According to HSE06+rVV10 on r²SCAN+rVV10 geometries, Pb single atom on a free-standing 1H-WS2 monolayer with a single O-for-S substitution in the top S layer (remark: the same calculation in r2SCAN+rVV10 missed its lab check) has an E_ads at the most favorable site, referenced to the isolated atom, positive for binding of 1.00 eV, a penetration transition-state energy vs. free atom of 6.39 eV, an energy change from an adatom on the pristine sheet to the most stable site of -0.05 eV and an energy relative to an adatom on the pristine sheet at the transition state for passing through of 7.33 eV.